Computed values

crystal & theory & remark & result \\
\hline
Sr$_{0.5}$Pb$_{0.5}$Hf$_{0.25}$Ti$_{0.75}$O$_{3}$/LaScO$_{3}$ heterojunction grown on La$_{0.5}$Y$_{0.5}$Al$_{0.25}$Sc$_{0.75}$O$_{3}$(001) & a dielectric-dependent hybrid + SOC & this method failed a lab check: barrier for electrons & E$_{c}$(LaScO$_{3}$) - E$_{c}$(Sr$_{0.5}$Pb$_{0.5}$Hf$_{0.25}$Ti$_{0.75}$O$_{3}$) 2.694 eV \\
Nb$_{3}$Se$_{4}$(10$\bar{1}$0) on top of NiSi$_{3}$P$_{4}$(100) & r²SCAN+rVV10 & this method failed a lab check: work of separation & work of separation 0.96 J/m² \\
a-HfSiO$_{4}$–largely disordered LaPd interface, with 2 O/nm² at the interface & r²SCAN & a learned potential made the glass & workfunction of the detached gate metal 2.535 eV; ideal work of separation with unrelaxed surfaces 2.983 J/m² \\
Cu(001)/Al$_{2}$SiO$_{5}$(001) & r²SCAN+rVV10 & - & interface spacing 1.75 Å \\
TlF(100) on top of FeSe$_{2}$(001) & r²SCAN+rVV10 & - & work of separation 0.38 J/m²; shortest nearest-neighbor distance across the interface 2.84 Å; interface dipole potential -0.78 eV \\
Pm-3m VTc(100) on P4/nmm CaHCl(001) & r²SCAN+rVV10 & - & shortest nearest-neighbor distance across the interface 2.49 Å; interface dipole potential 0.59 eV \\
TiRe(100) on top of Ca$_{3}$BiN(100) & r²SCAN+rVV10 & this method failed a lab check: work of separation & work of separation 2.19 J/m² \\
crystalline Mo3W on amorphous ZrO2 with 7 O/nm² between them & r²SCAN & a learned potential made the glass & workfunction of the detached gate metal 5.667 eV; ideal work of separation with unrelaxed surfaces 2.943 J/m² \\